Calculated properties

[HSE06] Ag2CuPTe4 in I-4, #82, neutral Kr_i defect, 32-atom supercell, elemental reference states (remark: doubtful: it includes the strain energy of another functional's geometry): defect formation enthalpy ΔHf = 2.32 eV
[PET-OMat-S (machine-learned potential)] I4Te in P-1, #2, neutral Li_i defect, I-rich case, periodic cell with 30 atoms (remark: doubtful: it includes the strain energy of another functional's geometry): defect formation enthalpy ΔHf = -2.13 eV
[HSE06] As2NbSi2Zr in P4mm, #99, neutral Si_i defect, 24-atom supercell, elemental reference states (remark: doubtful: it includes the strain energy of another functional's geometry): defect formation enthalpy ΔHf = 2.91 eV
[PBEsol] Al3As4Ga in P3m1, #156, neutral Al_As defect (site 4 of 4), 32-atom supercell, elemental reference states (remark: doubtful): defect formation enthalpy ΔHf = 3.29 eV